With HISS, we obtain for vacant O site in amorphous InGaZnO4 (270 K/ps quench) (remark: a learned potential made the glass; not checked against measurements) a standard deviation over samples of the transition level (+2/0, between each charge's most stable site) of 0.25 eV.